Simulation summary

When a (100)-oriented Ta₄W surface (space group #87) (film 10.9 angstroms in thickness) is calculated with GAM, the calculated electronic band gap is 0.00 eV.
When a (001) film of Y₆Ru₅Ag (film thickness ~7 Å, {110}-oriented with respect to the parent cubic axes, Os in place of the outermost Ru) is calculated with LDA, the calculated electronic band gap is 0.00 eV.
We ran r²SCAN on a (110) film of Zr₄NbPd₃ (ca. 7 Å thick) and found that its calculated electronic band gap is 0.00 eV.
When Ba2Au2Sn (space group C2/m) is calculated with HSE, the calculated electronic band gap is 0.00 eV.
When a (001)-oriented Sc₂MoO₆ surface (space group #136) (film 4.6 angstroms in thickness) is calculated with HSE, the calculated electronic band gap is 3.29 eV.
When Ca₁₀N₄SeS₃ (space group #1) is calculated with HSE, the calculated electronic band gap is 2.31 eV.
We ran HSE on Sc₆Ga₂O (space group #225) and found that its calculated electronic band gap is 0.00 eV.
When Y₂CI₂ (space group #164) is calculated with HSE12s+SOC, the calculated electronic band gap is 0.84 eV.